Simulation summary

According to r²SCAN, an O atom (bonded to 2 In and 1 Ga; 2.95 Å from the defect) at interstitial H (charge -1; as a hydroxyl; nearest metals In at 2.6 Å, In at 2.6 Å, Ga at 2.7 Å, Ga at 2.8 Å and In at 2.8 Å) in amorphous InGaZnO4 of low density (5.24 g/cm³) (remark: such values missed their lab check; a learned potential made the glass; metals trap two of the electrons, and in HSE06 such forms are almost never as stable as charge +1) has a quadrupole coupling C_Q of ¹⁷O of 3.52 MHz and a field-gradient asymmetry η of 0.72.
At the HSE06 on r2SCAN geometries level, an O atom (bonded to 1 In, 1 Ga and 2 Zn; 2.85 Å from the defect) at an O vacancy (charge +2; the missing O was bonded to 1 In, 1 Ga and 2 Zn; nearest metals Zn at 2.0 Å, Zn at 2.3 Å, In at 2.6 Å, Ga at 2.6 Å and In at 3.3 Å) in In-Ga-Zn oxide (amorphous, 3:1:2 metal atomic ratio) (remark: such values missed their lab check; a learned potential made the glass) shows a quadrupole coupling C_Q of ¹⁷O of -3.08 MHz.
According to r2SCAN with semicore states, an O atom (bonded to 2 In and 1 Ga at 1.85 to 2.19 Å) in amorphous In-Ga-Zn oxide (In:Ga:Zn = 4:1:1) (defect-free, quenched sample 2) (remark: such values missed their lab check; a learned potential made the glass) has a quadrupole coupling C_Q of ¹⁷O of 4.50 MHz.